Simulation summary

With SevenNet-l3i5 (machine-learned potential), we obtain for ordered Ta₀.₇₅Nb₀.₂₅NO (space group #8) ((100) plane strained biaxially by -2%) an energy difference ΔE with respect to the unstrained lattice of 9.984 meV per atom and a mean in-plane normal stress in the tension-positive convention of -5.769 GPa.

Calculations on MnCoNi6 (space group Pmm2) (+2% uniaxial strain along [010]) with GGA-PBEsol yield a total magnetic moment per atom of 1.05 Bohr magnetons per atom.